an optimally tuned hybrid (PBE-based, with a spin-orbit correction) predicts that Cd3GeO5 [No. 129] has a calculated excess of the least direct gap over the band gap, by the optimally tuned hybrid of 0.00 eV.

an optimally tuned hybrid (PBE-based, with a spin-orbit correction) gives PbTi3O7 [P21/m] a calculated excess of the least direct gap over the band gap, by the optimally tuned hybrid of 0.36 eV.